First-principles data

Compound, Symmetry, System, Theory, Remark, Result
monoclinic SnGe7Te4, Cm, -, HSE12s+SOC, -, "near-Fermi-level density of states (DOS, window half-width ≈ 0.4 eV) 0.117 states/eV per atom"
monoclinic NbW2AlN4, Pm, -, PBEsol, -, "near-Fermi-level density of states (DOS, window half-width ≈ 0.4 eV) 0.423 states/eV per atom"
hexagonal SrLa2Cu3Ag3, P-62m, -, HSE06, -, "near-Fermi-level density of states (DOS, window half-width ≈ 0.4 eV) 0.524 states/eV per atom"
HfCoNiSi3, R3m, "Al substituting for Ni, 1 in 4", r²SCAN+rVV10, -, "near-Fermi-level density of states (DOS, window half-width ≈ 0.4 eV) 0.382 states/eV per atom"
cubic Nb6AlGa, Pm-3, -, WC, -, "near-Fermi-level density of states (DOS, window half-width ≈ 0.4 eV) 1.282 states/eV per atom"
tetragonal Ta4Pt5Zn, P4/mmm, -, HSE06, -, "near-Fermi-level density of states (DOS, window half-width ≈ 0.4 eV) 0.357 states/eV per atom"
trigonal Mg3Y3PdGa2, P31m, "La replacing Y, 1 in 9", r²SCAN+D3(BJ)-ATM, -, "near-Fermi-level density of states (DOS, window half-width ≈ 0.4 eV) 0.668 states/eV per atom"
WC-type ruthenium monoboride, -, -, LDA, -, "near-Fermi-level density of states (DOS, window half-width ≈ 0.4 eV) 0.306 states/eV per atom"
monoclinic Fe5Co2Ni, Pm, "neutral missing Co atom (8-fold site), 32-atom cell", PBEsol, -, "near-Fermi-level density of states (DOS, window half-width ≈ 0.4 eV) 1.016 states/eV per atom; spin polarization P close to the Fermi level -36.59 %; M_tot per cell 65.37 Bohr magnetons; largest atomic spin magnetic moment 2.689 Bohr magnetons"
cubic Y2Pd6B, Fm-3m, "neutral missing B atom, 36-atom cell", r2SCAN, -, "near-Fermi-level density of states (DOS, window half-width ≈ 0.4 eV) 0.269 states/eV per atom"
monoclinic FeCoAs4, P2/m, -, TM, "doubtful: the average over energy may be far from the value at the Fermi level itself, and can even change the other way", "near-Fermi-level density of states (DOS, window half-width ≈ 0.4 eV) 0.281 states/eV per atom"
trigonal Zr2NiAu3Al2, P3m1, -, r2SCAN, -, "near-Fermi-level density of states (DOS, window half-width ≈ 0.4 eV) 0.458 states/eV per atom"
trigonal RuRh2Ga3, P-3m1, "Au replacing Ru, 16.7% Au", mTASK, -, "near-Fermi-level density of states (DOS, window half-width ≈ 0.4 eV) 0.206 states/eV per atom"
trigonal InBi4Se7, P-3m1, "neutral native In interstitial, 36-atom cell", HSE06+D3(BJ), -, "near-Fermi-level density of states (DOS, window half-width ≈ 0.4 eV) 0.233 states/eV per atom"
D019 MoCo3, -, "As replacing Mo, 1 in 6", r2SCAN, -, "near-Fermi-level density of states (DOS, window half-width ≈ 0.4 eV) 0.779 states/eV per atom; spin polarization P close to the Fermi level -15.31 %; M_tot per cell 10.57 Bohr magnetons; largest atomic spin magnetic moment 0.814 Bohr magnetons"
cubic niobium monocarbide, -, "Ru replacing Nb, 1 in 16", HSE06, -, "near-Fermi-level density of states (DOS, window half-width ≈ 0.4 eV) 0.314 states/eV per atom"